## Ni₅Sn₁₂ [#123]
r2SCAN results
net magnetization: 0.0 μB per atom

## ordered Mg₀.₅Zn₀.₅Pd [#139]
r2SCAN results
net magnetization: 0.0 μB per atom

## Co₂WGa [#225]
r2SCAN results
net magnetization: 0.7 μB per atom

## SrAs₂Te [#63]
r2SCAN+rVV10 results
net magnetization: 0.0 μB per atom

## FeO [#71]
r2SCAN+U results
remark: the magnetic order is undecided
net magnetization: 0.0 μB per atom

## LiWP [Pmmn]
r2SCAN results
net magnetization: 0.0 μB per atom

## Na₃Lu₄YAg₂O₁₀ [#166]
r2SCANh results
net magnetization: 0.0 μB per atom

## Hg₂CdZn₂Be₃Te₈ [#81]
r2SCAN+rVV10 results
net magnetization: 0.0 μB per atom